DFT results

a-SiO2 with a free-OH surface coverage of 1.4 groups/nm², etch step (*O)2SiF2 + HCl(g) → (*O)SiClF2 + *OH (HCl breaking the Si-O back bond; once the site has reacted with 1 HF), Si site, starting coordination 2 F (1.58, 1.58 Å) + 2 O (1.59, 1.60 Å), rupture of the 1.60 Å bond, lateral cell area 1.45 nm² / r²SCAN+rVV10 (remark: one patch of a glass that a learned potential made; one site of one small amorphous model; the surface is metastable, as it has a lower form; charges from the smooth valence density) / q_Bader(TS) summed over the atoms from the gas: -0.03 e / total Bader charge Q of the gas-derived atoms in the adsorbed-product structure: -0.08 e
gas-phase dissociative electron attachment e⁻ + SiMe2(NiPr2) → SiMe2⁻ + NiPr2 / r²SCAN-D4//ωB97X-D3(BJ) (remark: not checked against measurements) / thermodynamic energy threshold E_thr at 0 K: 2.18 eV
aqueous Si(OH)F2-H + HF reaction (Si-H cleavage), 3 additional explicit water molecules, 1 M etchant, associative mechanism / LC-ωPBE-D3(BJ)/SMD//B3LYP-D4 (remark: this method missed its lab check) / Gibbs energy of activation at 25 °C taken as the largest increase from the reactants or any preceding minimum: 66.0 kJ/mol / log10 of the Eyring rate constant per bond (s⁻¹) at 25 °C and 1 M etchant: 1.2
a shorted capacitor of tetragonal (P4mm) PbTiO3 (001) between Ir-ended IrAl(001) electrodes, 17 cation planes thick, ending in TiO2, CsCl-type IrAl strained to fit the film, abrupt single-domain model / PBEsol on r²SCAN+rVV10 geometries (remark: the same calculation in HSE06 missed its lab check; the electrode is strained by up to 8.3%; carriers spilled into the film in r2SCAN+rVV10, so barriers and fields reflect a pinned band edge, not the interface) / Φn (P pointing away from the interface): 0.53 eV / conduction-band offset from the electrode Fermi level (P toward the interface): -0.26 eV / hole SBH at the interface on the tail side of the polarization vector: 1.13 eV / hole barrier height for polarization directed toward the interface: 1.92 eV
GaAs (F-43m), in biaxial tension in (110), equal strains in the plane, free along its normal / r²SCAN (remark: on a k-mesh that may miss the band edges) / theoretical bandgap under a biaxial strain of 0%: 0.91 eV / theoretical bandgap under a biaxial strain of 0.8%: 0.75 eV / theoretical bandgap under a biaxial strain of 2%: 0.52 eV / theoretical bandgap under a biaxial strain of 4%: 0.14 eV / theoretical bandgap under a biaxial strain of 6%: 0.00 eV / theoretical bandgap under a biaxial strain of 8%: 0.00 eV
the reaction cyclo[C(CH2CH3)CH2CH2CH2CH2CH2]* → cyclo[C(CH2CH3)CH2CH2CH2CH2CH]* + H* on Ru(10-11) / RPBE//rev-vdW-DF2 (remark: not checked against measurements) / reaction energy with each species adsorbed separately: -0.45 eV
amorphous SiO2 on amorphous InGaZnO4, O atom (bonded to 1 Si at 1.63 Å, 1 Ga at 1.95 Å and 1 Zn at 1.98 Å; 0.2 Å into the amorphous InGaZnO4 from the interface) in a stack / HSE06 (remark: one small model of the interface) / ground-state intrinsic atomic orbital charge q_IAO of O: -0.96 e
4H-SiC (P6_3mc, No. 186), complex of a P substitutional on Si and a C self-interstitial (P_Si–C_i), 4H polytype, charge -1, C1 but nearly Cs symmetry, local vibrational mode: the 2nd highest of 3, shared by the defect's C and P / RPBE at r²SCAN's lattice / ν_harm: 1029 cm⁻¹